Computed values

MgCd₂Y₃Cu₃ [Amm2] by DFT-PBEsol => formation energy per atom -0.29 eV atom⁻¹
SnTe₃ [P4/nmm] by rev-vdW-DF2 => calculated Eg 0.00 eV
WPd₄ [R3̄m] by HSE12s => calculated Eg 0.00 eV
Sr₂FeAuO₆ [R3̄], Ca dopant on a Sr site, site fraction 1/6 by optPBE-vdW (remark: not the ground state; doubtful: the moment doesn't fit the electron count, so bands are partly filled on this k-mesh) => total spin moment per cell 13.16 μB, maximum atom-resolved spin moment 3.316 μB
Na₂Cu₂ZrS₄ [C2/m] by DFT-PBEsol => atomic volume 18.0 Å3/atom
SbAt₃ [R3̄], isolated sheet, 3-layer by DFT (LDA) => calculated direct band gap 1.413 eV
Cs₂NaAlF₆ [Fm3̄m], neutral F vacancy, simulation box of 40 atoms by DFT (r2SCAN) => calculated maximum gap around the Fermi energy 5.631 eV, calculated energy separation between the highest filled and lowest empty states 1.403 eV
PdBr₃ [C2/m], isolated sheet, 3-layer by TASK (remark: doubtful: the cells may differ in a second way, such as a distortion that only some of them made, so their differences needn't come from the stated change) => density of states within about 0.2 eV of the Fermi energy 0.794 states/eV per atom
RaCd2P2 [I4/mmm], (101) surface, 12.2 Å film by sX-LDA (remark: doubtful: it includes the strain energy of another functional's geometry) => surface energy σ 0.70 J m-2
TaWReS₆ [Cm] by SevenNet-0+D3(BJ) (machine-learned potential) => GH 21.23 GPa, Young's modulus E in the Hill approximation 57.24 GPa, Poisson's ratio (Hill) 0.348
(112̄0) KLuO₂ surface [P6₃/mmc], slab thickness = 6.7 Å by r2SCAN+D3(BJ)-ATM => surface energy σ 1.29 J m-2
Ba₄SeSTe₂ [Pmm2] by PET-OMAD-S (machine-learned potential) => bulk modulus B 35 GPa